First-principles data

Task: estimate the r2SCAN result for Mg3Ga2N4 [C2/c].
Answer: E_f -0.46 eV atom⁻¹